amorphous Si3N4 with 4.3 NH2 and 4.3 NH per nm², reaction C2H5S2* → C2H4S + S* + H* at a full inhibitor layer of 1,2-ethanedithiol (bound by ethanedithiol + NH2* → C2H5S2* + NH3; 3.4 per nm²), 1.16 nm² cell / HSE06-D3(BJ)//r2SCAN+rVV10 (remark: r2SCAN+rVV10 missed its lab check on layers' densities and losses; its edge-sharing tetrahedra may be unusually reactive; one patch of a glass that a learned potential made; other bonds change too; the reference surface relaxed to a lower form; the slab has a lower form) / activation energy 2.28 eV / ΔE_rxn (adsorbed products) 1.02 eV / reaction energy including product desorption 1.68 eV / desorption energy of the gaseous by-product 0.66 eV
otherwise adsorbate-free Si(001)-(2×1) capped by one monolayer of Ge, reaction H* + H* → H2(g) (recombinative desorption) at the two atoms of one dimer (Ge-H and Ge-H), 2.36 nm² slab cell / rev-vdW-DF2//r2SCAN+rVV10 (remark: r2SCAN+rVV10 missed its lab check on barriers; a higher saddle may lie on the way; other bonds change too; the surface rearranged as it relaxed) / activation barrier 1.78 eV / E_a,rev (from adsorbed products) 0.93 eV
bare Rh(111) surface, reaction F* + BF2* → BF3 (ligand's removal by a reducing agent's fragment; following BF3 → BF2* + F*; the grafted B is bonded to two Rh of the surface), 0.99 nm² slab cell / rev-vdW-DF2//r2SCAN+rVV10 (remark: not checked against measurements; its electronic state is in doubt; r2SCAN+rVV10's magnetism here may be an artefact) / activation barrier 0.08 eV / E_a,rev (from adsorbed products) 1.04 eV / overall activation energy, largest rise from any state to a later one, with desorption included 0.18 eV
α-cristobalite SiO2(101) surface with a single-silanol density of 4.9 nm⁻², reaction O-HfCl3* + N2H4 → O-HfCl2(NHNH2)* + HCl (co-reactant's ligand exchange; following O-H* + HfCl4 → O-HfCl3* + HCl; the grafted Hf is bonded to one O and one OH of the surface), 1.63 nm² slab cell / r2SCAN+rVV10 (remark: this method missed its lab check on barriers; the saddle may be that of another motion) / activation energy from the adsorbed state 1.67 eV / transition-state energy relative to the separated reactants 0.21 eV / E_a,rev (from adsorbed products) 0.01 eV / overall activation energy, largest rise from any state to a later one, with desorption included 2.00 eV
bare a-HfO2, etch step *HfBr2 + HBr(g) → *HfBr2-Br + H (on 1 O) (HBr splitting its H-Br bond; once the site has reacted with 2 HBr), lateral cell area of 1.19 nm² / ωB97M-V//r2SCAN+rVV10 (remark: not checked against measurements; a barrierless path may exist; a higher saddle may lie on the way; one patch of a glass that a learned potential made) / activation barrier from an intermediate 1.63 eV / transition-state energy relative to the separated reactants -0.25 eV
clean Si(001)-(2×1) capped with a single atomic layer of Ge, reaction N (adatom) + Ge (top layer) → N (top layer) + Ge (adatom) (an adatom's exchange into the top layer), 2.36 nm² slab cell / HSE06-D3(BJ)//r2SCAN+rVV10 (remark: not checked against measurements) / activation barrier 0.33 eV / barrier for the reverse reaction 1.31 eV / overall activation energy, largest rise from any state to a later one 0.33 eV
W(110) with 0.9×10¹⁴ F/cm² on its terrace, etch step *WF3 + *F → WF4(g) (the W is an adatom, and takes F from the terrace), lateral cell area of 1.13 nm² / RPBE//r2SCAN+rVV10 (remark: not checked against measurements) / activation barrier 1.02 eV / reverse activation barrier relative to the adsorbed products 0.74 eV
biaxially strained H-covered Ge(001)-(2×1), ε = −1.5%, reaction H* + H* → H2(g) (recombinative desorption) with one atom from each of two neighbouring top atoms that aren't dimerised (GeH-H and GeH-H), 2.48 nm² slab cell / RPBE//r2SCAN+rVV10 (remark: r2SCAN+rVV10 missed its lab check on barriers; a lower path may exist) / activation barrier 1.87 eV / reverse activation energy from an intermediate 2.18 eV